| compound | symmetry | functional | mean distance from the Mg site to its 12 nearest neighbours [Å] |
|---|---|---|---|
| Au8Mg3 | C2/m, monoclinic | r²SCAN | 2.905 |